Compound & Space group & Functional & Remark & Result \\
\hline
Cd$_{3}$HgS$_{4}$ & P$\bar{4}$3m & GGA-PBEsol & - & G$_{VRH}$ 16.95 GPa; Hill-averaged Young's modulus 46.57 GPa; E$_{mix}$ (ref. HgS and CdS, both F$\bar{4}$3m) 2.326 meV/atom; ν (Hill average) 0.374; longitudinal sound velocity v$_{l}$ (polycrystalline) 3.897 km s⁻¹; transverse acoustic velocity v$_{T}$ in polycrystalline form 1.750 km s⁻¹ \\
SnSi3Ge4 & P-43m & GFN1-xTB (tight binding) & - & G$_{VRH}$ 31.95 GPa; Hill-averaged Young's modulus 83.90 GPa; E$_{mix}$ (ref. SiGe and SnGe, both F$\bar{4}$3m) -25.55 meV/atom \\
Sn$_{3}$S$_{2}$Se$_{4}$ & C2/m & SevenNet-0+D3(BJ) (machine-learned potential) & - & G$_{VRH}$ 14.33 GPa; Hill-averaged Young's modulus 37.38 GPa; ν (Hill average) 0.304 \\
In2SbAs & P-4m2 & GGA-PBE & doubtful: the k-mesh, or the interpolation on it, may be too coarse & G$_{VRH}$ 18.70 GPa; Hill-averaged Young's modulus 48.83 GPa; ν (Hill average) 0.305; longitudinal sound velocity v$_{l}$ (polycrystalline) 3.546 km s⁻¹; transverse acoustic velocity v$_{T}$ in polycrystalline form 1.877 km s⁻¹; Debye temperature derived from elastic moduli 194.1 K \\
W3MoSe3S3Te2 & Pm & PET-OMat-S+D3(BJ) (machine-learned potential) & - & G$_{VRH}$ 32.57 GPa; Hill-averaged Young's modulus 81.21 GPa; maximum phonon frequency at Γ (simulation cell) 420.0 1/cm; E$_{mix}$ (ref. W$_{3}$MoS$_{6}$Te$_{2}$ and W$_{3}$MoSe$_{6}$Te$_{2}$, both Pm) 12.34 meV/atom; ν (Hill average) 0.247 \\
Ti$_{2}$N$_{2}$O & Cmc2$_{1}$ & GGA-PBEsol & - & G$_{VRH}$ 28.04 GPa; Hill-averaged Young's modulus 77.05 GPa; ν (Hill average) 0.374; longitudinal sound velocity v$_{l}$ (polycrystalline) 6.977 km s⁻¹; transverse acoustic velocity v$_{T}$ in polycrystalline form 3.132 km s⁻¹ \\
Pt3NiSiGe3 & Pm & PET-OMat-S (machine-learned potential) & - & G$_{VRH}$ 48.01 GPa; Hill-averaged Young's modulus 129.5 GPa \\
normal spinel magnesium orthostannate & - & GGA-PBEsol & - & G$_{VRH}$ 66.69 GPa; Hill-averaged Young's modulus 174.5 GPa; single-crystal elastic constant C11 202.6 GPa; single-crystal elastic constant C12 126.5 GPa; single-crystal elastic constant C44 97.05 GPa \\
Ba$_{2}$ZnTeO$_{6}$ & Fm$\bar{3}$m & MACE-MPA-0 (machine-learned potential) & - & G$_{VRH}$ 41.53 GPa; Hill-averaged Young's modulus 109.3 GPa; single-crystal elastic constant C11 122.4 GPa; single-crystal elastic constant C12 87.25 GPa; single-crystal elastic constant C44 72.98 GPa; ν (Hill average) 0.316 \\
HgZn$_{3}$S$_{2}$Se$_{2}$ & Cm & GGA-PBE & - & G$_{VRH}$ 24.72 GPa; Hill-averaged Young's modulus 64.90 GPa; ν (Hill average) 0.313 \\
ZrHf$_{5}$C$_{3}$N$_{3}$ & Cm & PET-MAD-S 1.6 (machine-learned potential) & - & G$_{VRH}$ 163.0 GPa; Hill-averaged Young's modulus 390.5 GPa; maximum phonon frequency at Γ (simulation cell) 632.8 1/cm; E$_{mix}$ (ref. ZrHf$_{5}$N$_{6}$ and ZrHf$_{5}$C$_{6}$, both C2/m) -72.87 meV/atom; ν (Hill average) 0.198; longitudinal sound velocity v$_{l}$ (polycrystalline) 5.984 km s⁻¹ \\
Ni$_{2}$GeSi & P2$_{1}$ & MACE-MPA-0 (machine-learned potential) & - & G$_{VRH}$ 44.58 GPa; Hill-averaged Young's modulus 122.2 GPa \\
PbZnSSe & P3m1 & MACE-MPA-0+D3(BJ) (machine-learned potential) & - & G$_{VRH}$ 8.84 GPa; Hill-averaged Young's modulus 23.16 GPa; single-crystal elastic constant C11 50.23 GPa; single-crystal elastic constant C12 24.79 GPa; single-crystal elastic constant C13 1.82 GPa; single-crystal elastic constant C33 35.65 GPa \\
Pb6TeSe2S3 & C2/m & PET-OMAD-S (machine-learned potential) & - & G$_{VRH}$ 20.87 GPa; Hill-averaged Young's modulus 54.74 GPa; maximum phonon frequency at Γ (simulation cell) 179.8 1/cm; E$_{mix}$ (ref. Pb$_{2}$TeS and Pb$_{2}$SeS, both R$\bar{3}$m) 5.839 meV/atom; ν (Hill average) 0.311; longitudinal sound velocity v$_{l}$ (polycrystalline) 3.074 km s⁻¹ \\
YAlSc4In2N8 & C2/m & PET-MAD-S 1.6 (machine-learned potential) & - & G$_{VRH}$ 121.0 GPa; Hill-averaged Young's modulus 300.8 GPa; maximum phonon frequency at Γ (simulation cell) 681.8 1/cm; E$_{mix}$ (ref. YSc$_{2}$InN$_{4}$ and AlSc$_{2}$InN$_{4}$, both P2/m) 30.43 meV/atom; ν (Hill average) 0.243; longitudinal sound velocity v$_{l}$ (polycrystalline) 7.957 km s⁻¹ \\
AlGa$_{3}$N$_{4}$ & P$\bar{4}$3m & r²SCAN & - & G$_{VRH}$ 115.5 GPa; Hill-averaged Young's modulus 290.6 GPa; E$_{mix}$ (ref. GaN and AlN, both F$\bar{4}$3m) 1.075 meV/atom; ν (Hill average) 0.259; empirically estimated Vickers hardness 17.43 GPa; longitudinal sound velocity v$_{l}$ (polycrystalline) 8.083 km s⁻¹ \\
RuNiGeSi & P2$_{1}$/m & SevenNet-0 (machine-learned potential) & - & G$_{VRH}$ 46.08 GPa; Hill-averaged Young's modulus 126.6 GPa \\
Cd$_{3}$Mg$_{4}$ZnS$_{5}$Se$_{3}$ & Cm & PET-MAD-S 1.6 (machine-learned potential) & - & G$_{VRH}$ 18.78 GPa; Hill-averaged Young's modulus 50.68 GPa; maximum phonon frequency at Γ (simulation cell) 360.7 1/cm; E$_{mix}$ (ref. Cd$_{3}$Zn$_{5}$S$_{5}$Se$_{3}$ and Cd$_{3}$Mg$_{5}$S$_{5}$Se$_{3}$, both Cm) 0.134 meV/atom \\
Li$_{3}$Cl$_{2}$Br & I4/mmm & LDA & - & G$_{VRH}$ 25.91 GPa; Hill-averaged Young's modulus 62.74 GPa; single-crystal elastic constant C11 69.96 GPa; single-crystal elastic constant C12 21.03 GPa; single-crystal elastic constant C13 17.09 GPa; single-crystal elastic constant C33 75.34 GPa \\
CdHgZnS3 & P3m1 & PET-MAD-S 1.6 (machine-learned potential) & - & G$_{VRH}$ 18.04 GPa; Hill-averaged Young's modulus 49.24 GPa; single-crystal elastic constant C11 85.79 GPa; single-crystal elastic constant C12 47.18 GPa; single-crystal elastic constant C13 43.64 GPa; single-crystal elastic constant C33 109.7 GPa \\
LaScTaNbO$_{8}$ & C2 & MACE-MPA-0 (machine-learned potential) & - & G$_{VRH}$ 32.21 GPa; Hill-averaged Young's modulus 89.63 GPa; maximum phonon frequency at Γ (simulation cell) 769.7 1/cm; E$_{mix}$ (ref. LaScNb$_{2}$O$_{8}$ and LaScTa$_{2}$O$_{8}$, both C2) 1.216 meV/atom; ν (Hill average) 0.391; longitudinal sound velocity v$_{l}$ (polycrystalline) 5.333 km s⁻¹ \\
AgBiS & Pnma & PET-OMat-S (machine-learned potential) & - & G$_{VRH}$ 6.75 GPa; Hill-averaged Young's modulus 18.96 GPa; ν (Hill average) 0.404; longitudinal sound velocity v$_{l}$ (polycrystalline) 2.512 km s⁻¹; transverse acoustic velocity v$_{T}$ in polycrystalline form 1.007 km s⁻¹; Debye temperature derived from elastic moduli 110.5 K \\
FeCo$_{2}$Ni$_{3}$Pd$_{2}$ & Pm & MACE-MPA-0 (machine-learned potential) & - & G$_{VRH}$ 87.74 GPa; Hill-averaged Young's modulus 227.0 GPa; maximum phonon frequency at Γ (simulation cell) 263.6 1/cm; E$_{mix}$ (ref. FeCo$_{2}$Ni$_{5}$ and FeCo$_{2}$Pd$_{5}$, both Pm) 53.96 meV/atom \\
HfZrTi2N2 & Cmmm & PET-OMat-S (machine-learned potential) & - & G$_{VRH}$ 87.60 GPa; Hill-averaged Young's modulus 227.1 GPa; ν (Hill average) 0.296; longitudinal sound velocity v$_{l}$ (polycrystalline) 6.267 km s⁻¹; transverse acoustic velocity v$_{T}$ in polycrystalline form 3.371 km s⁻¹; Debye temperature derived from elastic moduli 463.5 K \\